1. ordered In0.5Al1.5O3 (R3), lattice fixed to that of GaAl3O6: PBE mean nearest-neighbour distance 1.869 angstrom, average distance from the In site to its 6 nearest neighbors 2.154 angstrom
2. ordered TaAs0.5P0.5 (Imm2), ε_biax = -3% in the (001) plane, all other strains zero: r2SCAN mean nearest-neighbour distance 2.500 angstrom, smallest first-neighbour distance of phosphorus 2.480 angstrom, d_max from P to its first coordination shell 2.496 angstrom
3. In2GaAlN4 (P21), +4.5% [100]/[010] shear strain: PBEsol mean nearest-neighbour distance 1.963 angstrom, smallest first-neighbour distance of aluminum 1.876 angstrom, d_max from Al to its first coordination shell 1.964 angstrom
4. ZnTe (F-43m), ε_biax = +1.5% in the (001) plane, all other strains zero: PBE mean nearest-neighbour distance 2.704 angstrom, smallest first-neighbour distance of tellurium 2.704 angstrom, d_max from Te to its first coordination shell 2.704 angstrom